MgLa2InN (P4/mmm), Fe substituting for Mg, 1 in 6 by PBEsol → density of states within about 0.4 eV of the Fermi energy 0.553 states/eV per atom, DOS spin polarization near E_F -8.27 %, total spin moment per cell 2.422 Bohr magnetons, maximum local spin moment 2.232 Bohr magnetons
ZnWO4 (P2/c), Mo substituting for W, 1 in 4 by r2SCAN → unit cell dimension a 4.675 Å, b lattice parameter 5.728 Å, c-axis lattice parameter 4.903 Å, average bond length at the dopant site (6 nearest neighbors) 1.948 Å, per-atom volume change ΔV/V_0 -0.138 %